First-principles data

Ti2MoNi(110) surface (space group P4/mmm), d_slab = 4.4 Å; v2-sregTM; calculated energy band gap: 0.00 eV
KTe(11-20) surface (space group P63/mmc), d_slab = 8.3 Å; HSE12; calculated energy band gap: 1.81 eV
BaTiO3 (space group C2/c); GGA-PBEsol; calculated energy band gap: 4.13 eV; vs experiment: BaTiO3 (P4mm): band gap 3.3 eV (n-type)
Fe4Co3Pd(100) surface (space group I4/mmm), d_slab = 9.6 Å; HSE; calculated energy band gap: 0.00 eV
GaAl2PSb2 (space group Imm2); r²SCAN; calculated energy band gap: 0.74 eV
InAlS3 (space group Cmc21), freestanding sheet, 1L nanosheet; r²SCAN+rVV10; calculated energy band gap: 2.79 eV
Ti4IrAu(110) surface (space group P4/mmm), d_slab = 6.4 Å; LDA; calculated energy band gap: 0.00 eV
CaAlSiH(11-20) surface (space group P3m1), d_slab = 4.1 Å; HSE; calculated energy band gap: 0.83 eV
Ga4SiO8(001) surface (space group C2/m), d_slab = 15.1 Å; BEEF-vdW; calculated energy band gap: 1.27 eV
Sc2Ni6Si(0001) surface (space group P-3m1), d_slab = 21.2 Å; HSE; calculated energy band gap: 0.00 eV
TaNiP(010) surface (space group Pnma), d_slab = 7.1 Å; HISS+SOC; calculated energy band gap: 0.00 eV
NbCo5PtAl (space group Amm2); optPBE-vdW; calculated energy band gap: 0.00 eV
SrMg5O6 (space group C2/m); vdW-DF-cx; calculated energy band gap: 4.05 eV
TaCoAl2(110) surface (space group P4/mmm), d_slab = 6.0 Å; HSE; calculated energy band gap: 0.00 eV
BaAuO2 (space group R-3m); SG4; calculated energy band gap: 0.00 eV
Nb2Co7(001) surface (space group C2/m), d_slab = 17.5 Å; HSE03; calculated energy band gap: 0.00 eV